Simulation summary

[r2SCAN+rVV10] Ti(OiPr)4 adsorbed on a free monolayer of MoS2, with one top S in 16 missing, undissociated, 0.72 molecules/nm²: shortest nonbonded distance from Ti of the adsorbed species to S of the substrate surface = 3.40 Å, largest Δd(Ti-O) on adsorption = 0.021 Å